{"compound": "C6H10Cl4N4Ni", "space_group": "P-1", "method": "PBEsol+DMFT", "largest long-lived d-shell local moment in the paramagnetic state [μ_B]": 1.827, "largest instantaneous d-shell magnetic moment [μ_B]": 1.873}
{"compound": "Co2Sn3Zr3", "space_group": "P-62m", "method": "PBEsol+DMFT", "largest long-lived d-shell local moment in the paramagnetic state [μ_B]": 0.296, "largest instantaneous d-shell magnetic moment [μ_B]": 1.460, "quasiparticle mass renormalisation": 1.282}